clean Ru(0001) vs. methylated amorphous SiO2 as a proxy for SiOCH, with Si-CH3 and OH densities of 2.8 and 1.4 nm⁻², initial uptake of tricarbonyl(2,3-dimethylbutadiene)ruthenium after the inhibitor aniline (100 Pa; a layer with a one-molecule gap in each cell wherever it stays), precursor at 10 Pa by transition-state theory on optB88-vdW//r2SCAN+rVV10 (no better than guessing on published processes) (remark: r2SCAN+rVV10 missed its lab check on sticking probabilities; first steps on ideal surfaces, not a film's selectivity; one patch of a glass that a learned potential made; the limits are for a further step that takes 1 s or no time; the slab may have a lower form; this approach missed its lab check on selectivity; uptake on Ru(0001) may be too high; uptake on SiOCH is rough) -> lower bound on the uptake rate on Ru(0001) relative to that on SiOCH at 250 °C, as log10 9.7, lower bound on the uptake rate on Ru(0001) relative to that on SiOCH at 350 °C, as log10 9.2, upper limit of log10 of the uptake rate on Ru(0001) over that on SiOCH at 250 °C 11.5, upper limit of log10 of the uptake rate on Ru(0001) over that on SiOCH at 350 °C 11.7